First-principles data

Within rev-vdW-DF2, breakdown of CHC(O)CCHCO already adsorbed on iridium (100) into CHCC(CH)O* and CO* is found to have a dTS(C–C) of the breaking bond of 1.81 angstrom, an imaginary frequency of the transition state (magnitude, rigid slab) of 373 cm^-1, a transition-state net Bader charge of the adsorbate of -0.82 e and a zero-point energy contribution to the forward activation barrier of -0.05 eV.
Within rev-vdW-DF2, CHC(C)CC* dissociation into CCCC* and CH* on the Al/Ru-terminated RuAl(110) surface is found to have a dTS(C–C) of the breaking bond of 1.94 angstrom, an imaginary frequency of the transition state (magnitude, rigid slab) of 490 cm^-1, a transition-state net Bader charge of the adsorbate of -2.35 e and a zero-point energy contribution to the forward activation barrier of -0.06 eV.